Computed values

| Crystal | Symmetry | Theory | Enthalpy of formation [eV atom⁻¹] |
|---|---|---|---|
| Au4AlSn5 | P3m1, no. 156 | DFT-r2SCAN | -0.12 |
| Ni4CuAl3 | R-3m, no. 166 | DFT-r2SCAN | -0.52 |